Calculated properties

According to r2SCAN+rVV10, the lutetium copper oxide LuCuO2 in R-3m has a bulk modulus of 140 GPa.